{"compound": "TiSrO₃", "space_group": "P6₃/mmc", "system": "neutral vacant Sr site (Vac_{Sr}) (9-fold site), 30-atom cell", "method": "GGA-PBEsol", "remark": "doubtful: the moment doesn't fit the electron count, so bands are partly filled on this k-mesh", "net spin moment of the cell [μB]": 1.875, "largest spin moment on one atom [μB]": 0.268}
{"compound": "Cd2MgZnS3Te", "space_group": "Pm", "system": "neutral Cd vacancy (next to 3 S and 1 Te), 32-atom cell", "method": "r2SCAN+D4", "remark": "doubtful: the moment doesn't fit the electron count, so bands are partly filled on this k-mesh", "net spin moment of the cell [μB]": 1.616, "largest spin moment on one atom [μB]": 0.363}
{"compound": "Zn₃Mg₂O₅", "space_group": "Imm2", "system": "Ag atom occupying a Mg lattice site (Ag_{Mg}), 1 in 6", "method": "r²SCAN", "net spin moment of the cell [μB]": 1, "largest spin moment on one atom [μB]": 0.312}
{"compound": "LiH₂N", "space_group": "C2", "system": "O atom occupying a N lattice site (O_{N}), 1 in 8", "method": "GGA-PBEsol", "remark": "doubtful: the moment doesn't fit the electron count, so bands are partly filled on this k-mesh", "net spin moment of the cell [μB]": 0.624, "largest spin moment on one atom [μB]": 0.048}
{"compound": "YCaNa₃Se₄", "space_group": "P-43m", "system": "neutral Ca on the Y site (Ca_{Y}), 36-atom cell", "method": "GGA-PBEsol", "remark": "doubtful: the moment doesn't fit the electron count, so bands are partly filled on this k-mesh", "net spin moment of the cell [μB]": 0.572, "largest spin moment on one atom [μB]": 0.033}
{"compound": "Ti₃Hf₃N₄O₆", "space_group": "Amm2", "system": "Cl atom occupying an O lattice site (Cl_{O}) (next to 4 Ti), 16.7% Cl", "method": "r²SCAN", "net spin moment of the cell [μB]": 1}
{"compound": "Hf₃S₄Se₂", "space_group": "P-3m1", "system": "neutral vacant Hf site (Vac_{Hf}) (next to 6 S), 36-atom cell", "method": "PBE+D3(BJ)", "remark": "doubtful: the moment doesn't fit the electron count, so bands are partly filled on this k-mesh", "net spin moment of the cell [μB]": 1.875, "largest spin moment on one atom [μB]": 0.189}
{"compound": "CaIn2O4", "space_group": "I41/amd", "system": "Ag substituting for Ca, 1 in 4", "method": "GGA-PBE", "net spin moment of the cell [μB]": 1, "largest spin moment on one atom [μB]": 0.327}
{"compound": "orthorhombic Ca2Si", "space_group": "Pnma", "system": "neutral Ca vacancy (3-fold site), 24-atom cell", "method": "r²SCAN", "remark": "doubtful: the moment doesn't fit the electron count, so bands are partly filled on this k-mesh", "net spin moment of the cell [μB]": 1.778, "largest spin moment on one atom [μB]": 0.249}
{"compound": "Ga₄In₄SSe₇", "space_group": "P3m1", "system": "Zn atom occupying an In lattice site (Zn_{In}) (site 2 of 4), 25% Zn", "method": "PBE+D3(BJ)", "remark": "doubtful", "net spin moment of the cell [μB]": 0.143, "largest spin moment on one atom [μB]": 0.022}
{"compound": "GaInN₂", "space_group": "P3m1", "system": "neutral vacant Ga site (Vac_{Ga}) (site 2 of 2), 32-atom cell", "method": "GGA-PBEsol", "remark": "doubtful: the moment doesn't fit the electron count, so bands are partly filled on this k-mesh", "net spin moment of the cell [μB]": 2.75, "largest spin moment on one atom [μB]": 0.489}
{"compound": "2H-WSSe", "space_group": "P63mc", "system": "Cl substituting for S, 1 in 8", "method": "r2SCAN+rVV10", "remark": "doubtful: the moment doesn't fit the electron count, so bands are partly filled on this k-mesh", "net spin moment of the cell [μB]": 0.625, "largest spin moment on one atom [μB]": 0.169}
{"compound": "Al₃LuO₆", "space_group": "R3", "system": "neutral vacant Al site (Vac_{Al}) (site 2 of 3), 40-atom cell", "method": "GGA-PBE", "net spin moment of the cell [μB]": 3.001, "largest spin moment on one atom [μB]": 0.311}
{"compound": "Mn2NiO3", "space_group": "P-3m1", "system": "neutral Mn vacancy, 48-atom cell", "method": "GGA-PBE", "net spin moment of the cell [μB]": 5, "largest spin moment on one atom [μB]": 3.947}
{"compound": "LaBi2FeO6", "space_group": "R3", "system": "Pb substituting for Bi (6-fold site), 1 in 8", "method": "DFT-LDA", "net spin moment of the cell [μB]": 19, "largest spin moment on one atom [μB]": 4.081}
{"compound": "wurtzite ZnS", "space_group": "P6₃mc", "system": "Fe atom occupying a Zn lattice site (Fe_{Zn}), 25% Fe", "method": "GGA-PBEsol", "net spin moment of the cell [μB]": 3.931, "largest spin moment on one atom [μB]": 3.479}
{"compound": "WHfO₅", "space_group": "Pmma", "system": "neutral O interstitial (Oᵢ), 28-atom cell", "method": "GGA-PBE", "remark": "doubtful", "net spin moment of the cell [μB]": 0.167, "largest spin moment on one atom [μB]": 0.072}
{"compound": "Ga₄TeSe₃", "space_group": "P3m1", "system": "P atom occupying a Se lattice site (P_{Se}) (site 2 of 3), 1 in 12", "method": "PBE+D3(BJ)", "remark": "doubtful: the moment doesn't fit the electron count, so bands are partly filled on this k-mesh", "net spin moment of the cell [μB]": 0.612, "largest spin moment on one atom [μB]": 0.044}
{"compound": "InGaAl2N4", "space_group": "P3m1", "system": "Zn substituting for Ga, 1 in 4", "method": "GGA-PBEsol", "remark": "doubtful", "net spin moment of the cell [μB]": 0.123, "largest spin moment on one atom [μB]": 0.022}
{"compound": "WMoSe4", "space_group": "P-6m2", "system": "Sb substituting for W, 1 in 4", "method": "PBE0", "net spin moment of the cell [μB]": 1, "largest spin moment on one atom [μB]": 0.309}
{"compound": "ZrHf₃O₈", "space_group": "Pmm2", "system": "neutral vacant Hf site (Vac_{Hf}) (site 1 of 2), 24-atom cell", "method": "GGA-PBE", "net spin moment of the cell [μB]": 4, "largest spin moment on one atom [μB]": 0.626}
{"compound": "GeSi2N4", "space_group": "Cc", "system": "neutral N vacancy (site 2 of 4), 28-atom cell", "method": "r²SCAN", "net spin moment of the cell [μB]": 1, "largest spin moment on one atom [μB]": 0.252}
{"compound": "Be4TeO7", "space_group": "F-43m", "system": "Cl substituting for O (4-fold site), 1 in 28", "method": "SCAN", "remark": "doubtful", "net spin moment of the cell [μB]": 0.405, "largest spin moment on one atom [μB]": 0.030}
{"compound": "C", "system": "substitutional F (F_{C}) in a sheet, under +3.2% of biaxial strain in its plane, 1 in 32", "method": "GGA-PBEsol", "net spin moment of the cell [μB]": 1, "largest spin moment on one atom [μB]": 0.071}
{"compound": "Ga₇InSe₈", "space_group": "P1", "system": "neutral vacant Ga site (Vac_{Ga}) (site 4 of 7), 32-atom cell", "method": "PBE+D4", "remark": "doubtful", "net spin moment of the cell [μB]": 0.214, "largest spin moment on one atom [μB]": 0.065}
{"compound": "WMoSe2Te2", "space_group": "P3m1", "system": "neutral Se-on-Mo antisite, 24-atom cell", "method": "r²SCAN", "remark": "doubtful: the moment doesn't fit the electron count, so bands are partly filled on this k-mesh", "net spin moment of the cell [μB]": 0.850, "largest spin moment on one atom [μB]": 0.501}
{"compound": "YN", "space_group": "P6₃/mmc", "system": "Si atom occupying a N lattice site (Si_{N}), 1 in 24", "method": "r2SCAN+rVV10", "net spin moment of the cell [μB]": 1, "largest spin moment on one atom [μB]": 0.307}
{"compound": "Ga₃Al₄P₅As₂", "space_group": "R3m", "system": "Pb atom occupying an Al lattice site (Pb_{Al}) (site 4 of 4), 25% Pb", "method": "PBE+D3(BJ)", "remark": "doubtful", "net spin moment of the cell [μB]": 0.499, "largest spin moment on one atom [μB]": 0.202}
{"compound": "InSc₅N₆", "space_group": "P-3m1", "system": "neutral vacant Sc site (Vac_{Sc}) (site 1 of 3), 36-atom cell", "method": "HSE", "remark": "doubtful", "net spin moment of the cell [μB]": 0.500, "largest spin moment on one atom [μB]": 0.091}
{"compound": "GaN", "system": "neutral Ga interstitial (Gaᵢ), 36-atom cell", "method": "GGA-PBE", "net spin moment of the cell [μB]": 0.926, "largest spin moment on one atom [μB]": 0.154}
{"compound": "post-perovskite IrCaO₃", "system": "neutral vacant O site (Vac_{O}) (5-fold site), 30-atom cell", "method": "r²SCAN", "remark": "doubtful", "net spin moment of the cell [μB]": 2.353, "largest spin moment on one atom [μB]": 0.456}
{"compound": "MoW₃Se₆Te₂", "space_group": "P3m1", "system": "Sb atom occupying a Te lattice site (Sb_{Te}) (site 2 of 2), 1 in 8", "method": "DFT-LDA", "remark": "doubtful", "net spin moment of the cell [μB]": 0.006, "largest spin moment on one atom [μB]": 0.001}